First-principles data

CaTiO₃ in the perovskite structure with 2 Na and 2 Ta substituting for Ca and Ti, respectively, per 8 f.u., single SQS cell clamped at its stress-free shape and volume, P1 space group, pseudocubic setting with a ≤ b ≤ c, one domain, T = 0 K by DFT (PBEsol) (remark: the same calculation in r2SCAN+rVV10 missed its lab check; the perovskite cell's tilts and polarity may come from its cation order; a very soft mode makes the permittivity uncertain along one axis; the cell is polar, so this may be a frozen ferroelectric's response; r2SCAN+rVV10 overestimates undoped CaTiO3's permittivity) → lowest principal static permittivity 56.5, middle principal static permittivity 177, highest principal static permittivity 313
amorphous In-Ga-Zn oxide (In:Ga:Zn = 5:1:3), O atom (bonded to 2 In and 2 Zn; 2.80 Å from the defect) at interstitial H (charge -1; as a hydroxyl; nearest metals In at 2.5 Å, In at 2.5 Å, Zn at 2.5 Å, In at 2.6 Å and In at 2.7 Å) by LAK on r2SCAN geometries (remark: such values missed their lab check; a learned potential made the glass; it may ionize in a larger cell; metals trap two of the electrons, and in HSE06 such forms are almost never as stable as charge +1; includes a lasting rearrangement of the glass) → quadrupole coupling C_Q of ¹⁷O 2.77 MHz
diffusion of the pair of substitutional Al and a vacancy on Si sites along the coincidence interface of tetragonal MoSi2(110) with Ti-terminated TiN(111), 4:9 lattice match, 0.1° rotation, strains of 0.9% and 0.6% in TiN by DFT (r2SCAN) (remark: this method missed its lab check; an idealized interface) → migration barrier (along [-111]) 2.07 eV, migration barrier (in the plane, perpendicular to [-111]) 2.07 eV, migration barrier in the easiest direction minus the bulk's 1.47 eV, migration barrier in the easiest direction minus the bulk's, plus the segregation energy 0.62 eV
sphalerite-structure ZnO:(Na,Y) with 4.17 at.% Na and 4.17 at.% Y relative to all cations, stress-free, Zn₄₄Na₂Y₂O₄₈ SQS supercell, one configuration by r2SCAN+rVV10 → mean Bader charge of Zn 1.27 e, mean Bader charge of Y 2.14 e, mean Bader charge of Na 0.85 e, mean Bader charge of O -1.29 e
α-cristobalite SiO₂(101) surface with 4.9 single silanol groups/nm², reaction O-Al(iBu)2* + H → O-Al(iBu)* + isobutane (ligand's removal by a hydrogen atom; following O-H* + Al(iBu)3 → O-Al(iBu)2* + isobutane; the grafted Al is bonded to one O and one OH of the surface), 1.63 nm² surface cell by transition-state theory on r2SCAN+rVV10 (remark: not checked against measurements; a lower path may exist) → log10 of the rate of crossing the barrier in s⁻¹ (from the gas at 1 Torr, per free site, 100 °C) -4.5, log10 of the rate of crossing the barrier in s⁻¹ (from the gas at 1 Torr, per free site, 200 °C) -2.6, log10 of the rate of crossing the barrier in s⁻¹ (from the gas at 1 Torr, per free site, 300 °C) -1.3, log10 of the rate of crossing the barrier in s⁻¹ (from the gas at 1 Torr, per free site, 400 °C) -0.5
AlI₃ adsorbed on the mixed aluminum/nickel-terminated (110) face of NiAl already covered with 3.2 CH₂CHCH₂ species per square nanometer, 0.94 nm² surface supercell by optB88-vdW//rev-vdW-DF2 (remark: the same calculation in rev-vdW-DF2 missed its lab check on clean surfaces; the layer rearranges into a higher form than its reference, and a lower one may exist) → adsorption energy (negative if bound) -1.72 eV
unmodified niobium (110), ordered monolayer of the carboxylic acid C19H38O2 (R-COOH → RCOO* + ½ H2, R = octadecyl) by r2SCAN+rVV10 on rev-vdW-DF2 geometries (remark: not checked against measurements; a small difference, which magnifies errors; at one density or more, a carboxylate has bent over, and binds through its carbon too) → reaction energy per added molecule (on going from 3.72 to 4.34 per nm², negative if favourable) -3.6 eV, reaction energy per added molecule (on going from 4.34 to 5.21 per nm², negative if favourable) -4.1 eV
Al₂SbAs (space group #115), aluminum-site calcium, ordered phase of the alloy by DD-RSH-CAM (remark: spin-orbit coupling matters here, and is left out; not converged with the cell's size; a lower state may be missing; this method missed its lab check) → transition level above valence band (+1/0) 0.13 eV, transition level below conduction band (+1/0) 1.29 eV, transition level above valence band (0/-1) 0.46 eV, transition level below conduction band (0/-1) 0.97 eV
restructured bare (010) surface of β-Ga₂O₃ following adsorption of 7.3 molecules of HBr per square nanometer, surface unit cell of 1.37 nm² by rev-vdW-DF2//r2SCAN+rVV10 (remark: a rebuilt layer, which a real surface needn't reach) → shift of the vacuum level from the unmodified surface (against the potential deep in the slab) -0.11 eV
EtOH adsorbed on bare WC(0001), ending in W, molecular adsorption, coverage 1.14 nm⁻² by r2SCAN+rVV10 (remark: this method missed its lab check) → adsorption energy (negative if bound) -1.07 eV
reaction Ir(EtCp)(cod)* → Ir(cyclo[CCH2CH2CHCHCH2CH2CH])(EtCp)* + H* on Ir(211) precovered with 1.1 (EtCp) per nm², 1.82 nm² cell, cod: 1,5-cyclooctadiene by rev-vdW-DF2 (remark: this method missed its lab check on clean surfaces' barriers; the barrier may be far too high, as the path may not begin at the reactant's lowest pose; the layer rearranges into a higher form than its reference, and a lower one may exist; the search may have missed a lower arrangement of the layer; the clean surface was searched harder than the layer) → energy of the transition state less that on the clean surface, both relative to the gas 1.22 eV
amorphous InGaZnO_x (In/Ga/Zn molar ratio 1/3/6), O atom (bonded to 1 In, 2 Ga and 1 Zn; 3.20 Å from the defect) at an O vacancy holding one H (charge -1; as H on metal; the missing O was bonded to 2 Ga and 2 Zn; nearest metals Zn at 1.8 Å, Zn at 2.2 Å, Ga at 2.7 Å, Ga at 3.1 Å and Ga at 3.4 Å) by DFT (r2SCAN) (remark: such values missed their lab check; a learned potential made the glass; it may ionize in a larger cell; metals trap two of the electrons, and in HSE06 such forms are almost never as stable as charge +1) → quadrupole coupling C_Q of ¹⁷O -2.26 MHz, field-gradient asymmetry η 0.53
wurtzite zinc oxide, copper–vacancy complex (Cu_Zn–V_Zn), net spin moment: 4 μB for charge +1, 3 μB for charge 0 by DFT (r2SCAN) (remark: the spin is unsure; one charge would lose its carrier to a band; this method missed its lab check) → transition level above valence band (+1/0) -0.13 eV, transition level below conduction band (+1/0) 1.39 eV
niobium monocarbide (NbC) (space group #225), stretched along [110], otherwise unconstrained by DFT (r2SCAN) (remark: past the first instability in r2SCAN) → true tensile stress (at 40% tensile strain) 59.7 GPa, true tensile stress (at 42.5% tensile strain) 59.3 GPa, true tensile stress (at 45% tensile strain) 58.5 GPa
β-Si₃N₄(0001) surface with 6.0 OH/nm² and 6.0 NH/nm², reaction O-H* + WF6 → O-WF5* + HF (first ligand exchange), 1.50 nm² surface cell by r2SCAN+rVV10 (remark: one edge is a state of the slab's back) → highest occupied level of the slab (before the step, relative to vacuum) -6.62 eV, lowest unoccupied level of the slab (before the step, relative to vacuum) -1.99 eV, highest occupied level of the slab (after the step, with any gaseous product gone, relative to vacuum) -6.77 eV
interstitial H near the Ge(001)/GeO₂ interface, d = 0.3 Å from interface 2 into a-GeO₂, bonding: 1 O (q = +1), 1 Ge (q = -1) by hybrid DFT (HSE06) (remark: one site in one model; shallow levels aren't counted) → stable charge across the gap of Ge 1 e
layered hexagonal (held flat) Al0.67Sc0.33N with Zn on 8.33% of the cation sites and Si on 8.33% of the cation sites, stress-free, one quasi-random Al24Sc16Si4Zn4N48 cell by DFT (LDA) (remark: not checked against measurements) → energy relative to the wurtzite phase 70.8 meV per formula unit
surface reaction O₃* → O₂* + O* on the (0001) face of ruthenium at an initial methylcyclopentadienyl (MeCp) coverage of 1.9 nm⁻², 1.59 nm² surface supercell by harmonic transition-state theory on optB88-vdW//rev-vdW-DF2 (remark: the same calculation in rev-vdW-DF2 missed its lab check on clean surfaces' barriers; an adsorbed state may be short-lived; no saddle, as the path falls straight to the products; may be too fast, as any rise to the separated fragments isn't counted; a reactant or product has no intact minimum) → log10 of the backward rate constant in s⁻¹ (300 °C, per site at unit coverages) -11.5
first intermediate in the aqueous cleavage of the Ti-N bond of Ti(OH)3-NHTi(OH)3 (a cluster model of the oxidised surface of a nitride of Ti) by HF2⁻, 3 further explicit waters, etchant at 1 mol/L, a path on which the metal first binds the new group; at this point: with the bond whole and a new group other than water on the metal by B3LYP-D4/C-PCM → angle between the new bond and the bond to the leaving group 144 degrees
4H-silicon carbide, magnesium–titanium complex (Mg_Si–Ti_Si), 4H polytype, charge -1, spin 1/2, on the quasi-cubic site of Si and the quasi-cubic site of Si, about C1 symmetry, nucleus: Ti with 4 C at 1.92 to 2.03 Å, part of the defect, 4.97 Å from the atom with the most spin by r2SCAN on HSE06 geometries (remark: transition-metal guests' couplings missed their lab check; much of the isotropic part may be the PAW potential's error; the orbital term is left out, and may be large; in a test radical the isotropic part was over 25% off the all-electron value) → isotropic ⁴⁷Ti hyperfine coupling a 0.96 MHz
amorphous InGaZnO_x (In/Ga/Zn molar ratio 2/1/2), O atom (bonded to 1 In, 1 Ga and 1 Zn at 1.80 to 2.10 Å), undefected host, quenched structure no. 5 by DFT (r2SCAN) (remark: such values missed their lab check; a learned potential made the glass; the sign means little, as η is near 1) → quadrupole coupling C_Q of ¹⁷O -3.43 MHz, field-gradient asymmetry η 0.96
pristine bixbyite In₂O₃(111), band of the Hf-Cl stretch of Cl bonded to Hf (mixed with the In-O stretch of O bonded to Hf and two In; the higher in wavenumber of 2 such; one mode per cell) at the reacting site after the step HfCl4 → HfCl3* + Cl*, 1.8 nm² supercell by r2SCAN+rVV10 (remark: such values missed their lab check in r2SCAN+rVV10; the product may have lower forms) → harmonic wavenumber 386 cm-1
interstitial O near the Si(001)/HfO₂ interface, 0.6 Å into the Si from interface 2, the lower (001) face of Si against HfO2, bonded to 2 Si at charge 0, bonded to 1 Hf + 1 Si at charge -2 by hybrid DFT (HSE06) (remark: one site in one model) → net spin moment (charge state 0) 0.00 μB, length of the O atom's shortest bond, to Si (charge state 0) 1.620 Å, intrinsic atomic orbital (IAO) charge of the O atom (charge state 0) -0.91 e
rutile germania, germanium-site vanadium, net spin moment: 1 μB for charge 0, 2 μB for charge -1 by HISS (remark: this method missed its lab check) → transition level above valence band (0/-1) 2.86 eV, transition level below conduction band (0/-1) 2.17 eV
amorphous Ga-Zn oxide (Ga:Zn = 1:5), O atom (neighbours Zn at 1.91 Å (which has 4 O), Zn at 1.99 Å (4 O), Zn at 2.02 Å (5 O), Zn at 2.03 Å (4 O); 3.3 Å from the defect) at an O vacancy (charge 0; the missing O was bonded to 2 Ga and 1 Zn; nearest metals Ga at 1.3 Å, Ga at 1.5 Å, Zn at 2.6 Å, Zn at 3.1 Å and Zn at 3.1 Å) by r2SCAN ΔSCF (remark: not checked against measurements; a learned potential made the glass) → core-level O 1s binding-energy shift (relative to its element's mean in the defect-free film) -0.22 eV
wurtzite gallium nitride, germanium–nitrogen complex (Ge_Ga–Nᵢ), charge +1, spin 1/2, about C1 symmetry, nucleus: N with 1 N at 1.33 Å, 1 Ge at 1.80 Å and 1 Ga at 1.91 Å, part of the defect, 1.33 Å from the atom with the most spin by hybrid DFT (HSE06) → isotropic ¹⁴N hyperfine coupling a 8.70 MHz, axial ¹⁴N hyperfine coupling b (A∥ = a + 2b) 15.5 MHz, quadrupole coupling eQVzz/h of ¹⁴N -4.48 MHz, field-gradient asymmetry η 0.38, net spin on the atom (in its Voronoi cell) 0.282 electrons, net s spin on the atom (in its PAW sphere) 0.006 electrons
(110)-oriented copper with 8.4 × 10¹⁴ chlorine atoms/cm² added to its bare surface, recoil ejection of CuCl from the surface, single trajectory, E_recoil = 5.587 eV, whole-group kick of CuCl (shared ligands counted) outward along the normal, 7 Cu-Cu + 1 Cu-Cl + 2 Cl-Cu anchoring bonds, Cu depth 1.82 Å below the highest atom, 0.72 nm² cell at 0 K by r2SCAN molecular dynamics → gain in potential energy (at 16.34 fs) 0.66 eV, gain in potential energy (at 33.98 fs) 1.21 eV, gain in potential energy (at 51.83 fs) 1.61 eV, gain in potential energy (at 71.16 fs) 2.23 eV, gain in potential energy (at 91.88 fs) 2.53 eV, gain in potential energy (at 114.77 fs) 2.91 eV
MoN (space group Pnma), Li on Mo's site by RPBE on r2SCAN geometries (remark: not checked against measurements; the perfect host can distort, which makes this less sure) → solution energy (against bulk Li and bulk Mo) -0.98 eV
post-reaction complex for the gas-phase ligand metathesis Ir(CH₃)F₅ + Al(CH₃)₃ → Ir(CH₃)₂F₄ + Al(CH₃)₂F, spin-3/2 state by ωB97X-D3(BJ) → Ir-F distance (bond that the reaction breaks) 3.90 Å, Ir-F Mayer bond order (bond that the reaction breaks) 0.00, Al-C distance (bond that the reaction breaks) 3.54 Å, Al-C Mayer bond order (bond that the reaction breaks) 0.00, Ir-C distance (bond that the reaction forms) 2.04 Å, Ir-C Mayer bond order (bond that the reaction forms) 1.04
melt-quenched amorphous InGaZnO₄ (quench rate 270 K/ps), In atom (with a share of the trapped electrons; neighbours O at 2.10, 2.13, 2.26 and 2.47 Å; nearest metal In at 2.75 Å; 2.95 Å from the defect) at interstitial H (charge -1; as a hydroxyl; nearest metals Zn at 2.3 Å, Zn at 2.4 Å, In at 3.0 Å, Ga at 3.0 Å and In at 3.0 Å) by r2SCAN ΔSCF (remark: not checked against measurements; a learned potential made the glass; metals trap two of the electrons, and in HSE06 such forms are almost never as stable as charge +1; without the cell's charged background, about 0.2 eV higher per unit of positive charge) → core-level In 3d binding-energy shift (relative to its element's mean in the defect-free film) -0.36 eV
a single Hf adatom at a close-packed step of Ag(100) by DFT (PBEsol) (remark: the same calculation in r2SCAN+rVV10 missed its lab check on barriers; the adatom is metastable, as it's lower once it enters or rearranges the surface; it may sink or react before it hops) → hopping barrier along the step's foot 0.525 eV, barrier for descending the step by a hop, from its upper edge 1.342 eV, barrier for descending the step by exchange, from its upper edge 0.181 eV
Nb in place of one Ta atom 4.6 Å below the Ta(110) surface by rev-vdW-DF2 (remark: this method missed its lab check on pure metals) → substitution energy (Nb taken from solid Nb, Ta returned to solid Ta) -0.01 eV